Task: estimate the r2SCAN+rVV10 result for a free-standing (0001) film of 6 cation layers cut from hexagonal (P-3m1) La2O3 (indexed on a 3.9 × 3.9 × 6.1 Å cell, 2×2 cell, bare, doped with 1 Si for La and 1 N for O per 53 Å² cell, dopants in the outermost cation layer) (remark: not checked against measurements; includes a lasting rearrangement of the host).
Answer: solution energy (taking up α-cristobalite and NH3 and giving off hexagonal La2O3 and H2O) 1.866 eV per Si and vacuum-level step change ΔΔE_vac (doped minus undoped, dopant side minus opposite side) -0.46 eV

Q: What does PBEsol on HSE06 geometries give for Co on Ga's site in wurtzite GaN in P63mc (charge +1, spin 5/2, about C3v symmetry, nucleus: Ga with 4 N at 1.94 to 1.99 Å, 3.2 Å from the atom with the most spin, mean of 3 alike) (remark: the isotropic part lacks core polarization)?
A: The isotropic hf interaction constant a of ⁶⁹Ga is 2.96 MHz and the anisotropic part (A∥ − a_iso)/2 of the ⁶⁹Ga hyperfine interaction is 1.85 MHz.

Q: What does DFT-r2SCAN give for a rhenium substitutional on silicon (ReSi) in Pd2Si (palladium silicide) in #189 (lowest-energy inequivalent site) (remark: not checked against measurements)?
A: The dissolution energy of Re with elemental bulk Re and Si as reference states is 4.30 eV.

Q: What does PBE0-D3(BJ) on r2SCAN+rVV10 geometries give for the reaction Al-O + NH3 → Al-NH2 + H-O of one molecule with one Al-O bond in amorphous Al2SiO5 (at one 1.8 Å bond picked as typical, with the attacked Al bonded to 4 O, and the leaving O to 3 Al at angles of 123° and 127° to the bond) (remark: the same calculation in r2SCAN+rVV10 missed its lab check on reaction energies; a learned potential made the glass; other bonds change too; the search is unsure in glasses with a metal; the attacked bond doesn't fully break)?
A: The energy of reaction from the separated gas molecule and glass, negative when energetically favored is 2.22 eV.

Task: estimate the ωB97M-V//r2SCAN+rVV10 result for the reaction HfBr3* + F* + SiBr4(g) → HfBr4* + SiFBr3(g) at a top Hf atom (originally bonded to 6 F; already out on the surface, 6.3 Å from its lattice site) on F-covered monoclinic HfO2(-111), 18.3 F atoms/nm² (1.31 nm² supercell with the surface rebuilt) (remark: not checked against measurements; a state may be metastable; the surface has many rebuilt forms, and lower ones may exist; the surface is metastable, as it has a lower form).
Answer: ΔE_uptake of the ligand -0.03 eV

Q: What does DFT-PBEsol give for Ru at the Σ17 (410)[001] symmetric tilt grain boundary in fcc Cu (1.26 solute atoms per nm²) (remark: the same calculation in r2SCAN missed its lab check)?
A: The lowest segregation energy E_seg,min with respect to the most stable solute site in bulk Cu (negative if bound) is -0.21 eV.

Q: What does optB88-vdW//rev-vdW-DF2 give for the reaction Ru(Me-amd)2(CO)2* → Ru(Me-amd)(CO)2* + Me-amd* on Ru(10-15) precovered with 5.9 Si per nm² (1.69 nm² cell, Me-amd: N,N'-dimethylacetamidinate) (remark: the same calculation in rev-vdW-DF2 missed its lab check on clean surfaces' barriers)?
A: The transition-state energy referenced to the vapor-phase reactant is -3.04 eV and the transition-state destabilisation relative to the clean surface, both energies referenced to the gas (positive = less stable) is 2.43 eV.

Task: estimate the rev-vdW-DF2 result for the band of the bend of NH bonded to three Ta (the highest in wavenumber of 3 such; 3 modes per cell) on θ-TaN(0001), with a full layer of NH in the places of the next N (0.9 nm² cell) (remark: not checked against measurements; an idealized termination).
Answer: surface-normal component of the infrared intensity per cell 0.0 km/mol

Task: estimate the BEEF-vdW on rescaled rev-vdW-DF2 geometries result for rhodium incorporated at one Si lattice site 5.3 Å beneath the ZrSi2(021) surface (Si-terminated) (cell axes ordered c < a < b, Rh displaced from the lattice site after relaxation) (remark: the same calculation in rev-vdW-DF2 missed its lab check on pure metals).
Answer: substitution energy E_sub (Rh on the Si site, elemental solid reference states) 0.46 eV

Q: What does DFT-r2SCAN give for K_Pd in a-Pd80Si20 (mean value over the sites sampled) (remark: not checked against measurements; a learned potential made the glass; some hops differ from the host atom's; only 1 site gave a value; sites were chosen for an easy hop of the host's atom)?
A: The E_b(solute–V_Pd), neighbouring pair, positive for attraction is 0.87 eV.

Q: What does r2SCAN + transition-state theory give for oxygen vacancy (V_O) in amorphous indium gallium zinc oxide with In:Ga:Zn = 10:1:1 (average of all samples) (remark: a learned potential made the glass; not checked against measurements)?
A: The log10 of the effective defect diffusivity in cm²/s at 100 °C, Fermi level at the conduction band minimum, including trapping at charge 0 is -18.9, the log10 of the effective defect diffusivity in cm²/s at 200 °C, Fermi level at the conduction band minimum, including trapping at charge 0 is -15.3 and the log10 of the effective defect diffusivity in cm²/s at 300 °C, Fermi level at the conduction band minimum, including trapping at charge 0 is -13.0.

Task: estimate the HSE06 on r2SCAN geometries result for an O atom (bonded to 1 In and 3 Zn; to 4 Zn without the defect; 2.43 Å from the defect) at an O vacancy (charge +2; the missing O was bonded to 2 In and 1 Zn; nearest metals In at 2.4 Å, In at 2.4 Å, Zn at 2.7 Å, Zn at 3.0 Å and Zn at 3.4 Å) in amorphous oxide of In and Zn in the atomic ratio 1:3 (remark: such values missed their lab check; a learned potential made the glass).
Answer: ¹⁷O quadrupole coupling constant (C_Q) -2.49 MHz

Task: estimate the DFT-r2SCAN result for N on O's site next to Ta on Hf's site in HfO2 in Pca21 (in its lowest form at each charge) (remark: not checked against measurements).
Answer: P_min (q = 0), lowest principal value of the elastic dipole tensor P_ij (P > 0 for expansion) -3.6 eV, intermediate principal elastic dipole component, charge 0 (sign convention: positive = expansive) -1.8 eV and elastic dipole tensor, max. principal value (q = 0, > 0 for expansion) -0.6 eV

Q: What does DFT-HSE06 give for a silicon substitutional on gallium complexed with an iron substitutional on gallium (SiGa–FeGa) in beta-Ga2O3 (charge +1, spin 5/2, on the Ga site with 4 O at a mean 1.84 Å and the Ga site with 6 O at a mean 2.00 Å, about Cs symmetry, nucleus: O with 2 Ga at 1.84 Å and 1 Fe at 1.96 Å, 1.96 Å from the atom with the most spin)?
A: The p contribution to the site's PAW-sphere spin magnetisation is 0.088 electrons.

Task: estimate the r2SCAN-D4 on a saddle from the learned potential OrbMol-v2 result for the gas-phase oxidative addition of GeH4 to Ru(C6H6) to form RuH(C6H6)(GeH3) (remark: not checked against measurements; DFT didn't confirm this saddle).
Answer: singlet TS electronic energy with respect to the isolated reactants 32.6 kJ/mol

Task: estimate the DFT-r2SCAN result for an O atom (bonded to 3 In; 3.25 Å from the defect) at an O vacancy (charge 0; the missing O was bonded to 3 In; nearest metals In at 1.8 Å, In at 1.9 Å, In at 2.4 Å, Zn at 3.0 Å and In at 3.8 Å) in amorphous oxide of In and Zn in the atomic ratio 5:1 (remark: such values missed their lab check; a learned potential made the glass).
Answer: ¹⁷O quadrupole coupling constant (C_Q) -4.87 MHz and electric-field-gradient (EFG) asymmetry η 0.86